Compound, Symmetry, Method, Formation energy from the elements [eV/atom]
ZrNiSb, Pnma, r2SCAN, -0.69
Zr6PbBi, Pm-3, r2SCAN, -0.25